| compound | space group | case | method | remark | calculated band gap [eV] |
|---|---|---|---|---|---|
| LuPo | Fm-3m | (110) surface, 6.5 Å film | r2SCAN | - | 0.00 |
| monoclinic Cs₂SeTeS | No. 9 | - | HSEsol | - | 1.56 |
| monoclinic Ga₅N₃As₂ | No. 5 | - | PBE0 | - | 2.16 |
| MgCd4SeTe4 | Cm | - | TM | - | 1.10 |
| monoclinic ordered In₀.₇₅Ga₀.₂₅Te₀.₁₂₅Se₀.₈₇₅ | No. 8 | sheet, 1L nanosheet | r2SCAN+D4+SOC | - | 1.91 |
| MgNb2Rh3 | P4/mmm | (110) surface, 4.1 Å film | r2SCAN | - | 0.00 |
| Ru5Pt2 | Immm | - | HSE06 | - | 0.00 |
| half-Heusler VRuSb | - | (110)-oriented surface, 6.3 Å thick | HSE06 | - | 0.17 |
| RbKCu2H4 | F-43m | - | HSE06 | doubtful: the cell's symmetry or starting geometry may have kept it from a lower structure | 3.50 |
| monoclinic Sr₆Te₂SeI₆ | No. 12 | - | HSE06+D3 | - | 3.72 |
| Rh₄Pt₅ | - | (110) film, thickness ≈ 12 Å, indexed as {100} in the underlying cubic cell, Ir substituted for the outermost Pt | PBEsol | - | 0.00 |
| tetragonal Ti₂TaNi₂Al₅ | No. 127 | (100)-oriented surface, 12.9 Å thick | HSE12s | - | 0.00 |